First-principles data

r2SCAN run on ordered Sn₀.₁₂₅Ge₀.₁₂₅Si₀.₇₅ (Pmm2, orthorhombic), strained +3% in shear between [010] and [001] finished: lowest zone-center optical phonon frequency (negative if imaginary) = 77.25 cm^-1
PET-OMat-S (machine-learned potential) run on Mo₂IrNiCu₂Al₂ (P4̄m2, tetragonal) (remark: doubtful: it relaxed to a cell whose proportions differ from the given one's by over 8%) finished: bulk modulus B = 185 GPa
PBEsol run on Nb₃V₃C₅N (P4/mmm, tetragonal) finished: electronic density of states near the Fermi level (within about 0.4 eV) = 0.555 states/eV per atom
PBEsol run on LiLa₂AuO₂Te₂ (P4̄m2, tetragonal) finished: orientationally averaged effective hole mass (harmonic average) = 0.364 m_e, VRH shear modulus G = 32.19 GPa, Hill Young's modulus EH = 83.30 GPa, C11 = 130.8 GPa, C12 = 49.01 GPa
r2SCAN run on PbGe₉ (I4̄m2, tetragonal) finished: enthalpy of formation = 0.1 eV/atom
rVV10 run on In3GaAsN2Sb (Cm) (remark: doubtful: it includes the strain energy of another functional's geometry) finished: enthalpy of formation = 0.1 eV/atom
vdW-DF3-opt1 run on ordered Mg₀.₇₅Cd₀.₂₅O (Pmmm, orthorhombic), uniaxially strained by +1.5% along [100] finished: theoretical VBM–CBM gap = 1.8 eV
PET-MAD-S 1.6 (machine-learned potential) run on MgCdZn₂O₄ (R3m, rhombohedral) finished: VRH shear modulus G = 32.25 GPa, Hill Young's modulus EH = 89.22 GPa, C11 = 182.9 GPa, C12 = 96.62 GPa, C13 = 89.76 GPa, C33 = 232.1 GPa
PBEsol run on TaNb₅ (Cmmm, orthorhombic) finished: lowest zone-center optical phonon frequency (negative if imaginary) = 120.4 cm^-1
WC run on TiRhP (F4̄3m, cubic) finished: orientationally averaged effective hole mass (harmonic average) = 0.603 m_e
optB88-vdW run on D022 niobium trialuminide (I4/mmm, tetragonal), under biaxial strain of -2.4% in the (110) plane, other dimensions fixed finished: lowest zone-center optical phonon frequency (negative if imaginary) = 170.2 cm^-1
HSE06 run on ordered AlAs₀.₅Sb₀.₅ (P4̄m2, tetragonal), (001) biaxial strain, ε = +2.4% finished: theoretical VBM–CBM gap = 1.2 eV
PET-OMat-S (machine-learned potential) run on Li₂Mg₂SbBi (P4mm, tetragonal) (remark: without LO-TO splitting) finished: ω_max(Γ) = 300 cm^-1
PBEsol run on SnSiO4 (Cmmm) finished: enthalpy of formation = -2.1 eV/atom
r2SCAN run on CaZr₂Ir₂ (I4/mmm, tetragonal), under biaxial strain of +3% in the (001) plane, other dimensions fixed finished: electronic density of states near the Fermi level (within about 0.2 eV) = 0.763 states/eV per atom, elastic strain energy = 31.33 meV/atom, mean in-plane normal stress in the tension-positive convention = 7.026 GPa
vdW-DF3-opt2 run on beta-aluminum titanate finished: volume per atom = 10 Å³ per atom